Simulation summary

We ran G0W0+BSE on NaHCl2 (space group Pnnm) and found that its binding energy of the lowest zero-momentum exciton is 1.009 eV, its energy of the first bright exciton is 7.822 eV and its refractive index at 589 nm including excitonic effects is 1.651.
We ran r²SCAN on hexagonal Ag1 Ga1 Hf1 (space group P-6m2, no. 187) (lattice fixed to that of HfPdGa) and found that its avg. NN distance r_NN is 2.683 angstrom and its mean bond length between the Ag site and its 3 nearest neighbours is 2.546 angstrom.
When rhombohedral ordered InP0.75Sb0.25 (space group R3m, no. 160) is calculated with GGA-PBEsol, the volume per atom is 28 Å³ per atom.
We ran GGA-PBEsol on trigonal Au1 Co1 Sn2 (space group P-3m1, no. 164) and found that its D(E) averaged from about 0.2 eV below to about 0.2 eV above E_F is 0.562 states/eV per atom, its ⟨v_F⟩ is 6.101 10⁵ m/s, its shear modulus (VRH average) is 48.04 GPa, its VRH-averaged elastic modulus E is 127.2 GPa, its C11 is 168.6 GPa and its C12 is 97.02 GPa.
We ran HSE on rhombohedral Lu1 N3 W1 (space group R3c, no. 161) and found that its calculated VBM–CBM gap is 2.5 eV.
We ran r2SCAN+D3(BJ) on cubic Bi1 K2 Rb1 (space group Fm-3m, no. 225) and found that its calculated VBM–CBM gap is 0.9 eV.
We ran r2SCAN+rVV10+SOC on AgCuHgSnTe4 (space group I-4) (at 2 GPa) and found that its volume per atom is 30 Å³ per atom.
When monoclinic Al1 In1 K2 O4 (space group P2/m, no. 10) is calculated with MACE-MPA-0+D3(BJ) (machine-learned potential), the shear modulus (VRH average) is 59.33 GPa, the VRH-averaged elastic modulus E is 150.6 GPa, the isotropic Poisson ratio (VRH) is 0.270, the v_L (polycrystal) is 6.451 km s⁻¹, the transverse acoustic velocity v_T in polycrystalline form is 3.624 km s⁻¹ and the elastic-constant Debye temperature T_D is 509.9 K.